## orthorhombic Li2V(PO4)F2 (Pna21, #33)
r2SCAN+U results
formation energy from the elements: -2.80 eV per atom

## rhombohedral K4CaCr3F12 (R-3, #148)
r2SCAN+rVV10 results
formation energy from the elements: -3.11 eV per atom

## Ge2ON2 (C2/m)
r2SCAN meta-GGA results
formation energy from the elements: -0.55 eV per atom

## monoclinic TiSbTe4 (C2/m, #12)
r2SCAN+rVV10 results
formation energy from the elements: -0.41 eV per atom

## orthorhombic Ni3Pd11Sb2 (Pmmn, #59)
r2SCAN meta-GGA results
formation energy from the elements: -0.19 eV per atom

## orthorhombic Mg2Zn2SiN4 (Cmcm, #63)
r2SCAN meta-GGA results
formation energy from the elements: -0.71 eV per atom

## orthorhombic YIn3N4 (Pnma, #62)
r2SCAN meta-GGA results
formation energy from the elements: -0.47 eV per atom

## monoclinic Co2Au2Se5 (Pm, #6)
r2SCAN+rVV10 results
formation energy from the elements: -0.22 eV per atom

## orthorhombic BiTiO3 (Pnma, #62)
r2SCAN+U+rVV10 results
formation energy from the elements: -2.27 eV per atom

## tetragonal Cu2Cd(BO3)2 (I-42m, #121)
r2SCAN+U results
formation energy from the elements: -1.73 eV per atom

## hexagonal Cu3InO3 (P63/mmc, #194)
r2SCAN meta-GGA results
formation energy from the elements: -0.80 eV per atom

## tetragonal BaSO4 (P4/nmm, #129)
r2SCAN+rVV10 results
formation energy from the elements: -2.38 eV per atom
measured: BaSO4 (Pnma): formation enthalpy = -1473.2 kJ/mol (298 K)

## monoclinic Cr(BF4)F2 (P21/m, #11)
r2SCAN+U results
formation energy from the elements: -2.98 eV per atom

## tetragonal Nb4V12BeB9 (P4/mcc, #124)
r2SCAN meta-GGA results
formation energy from the elements: -0.62 eV per atom

## V2Fe4BeSi (R-3m)
r2SCAN meta-GGA results
formation energy from the elements: -0.26 eV per atom

## orthorhombic BiScIrO6 (Pnc2, #30)
r2SCAN+rVV10 results
formation energy from the elements: -1.76 eV per atom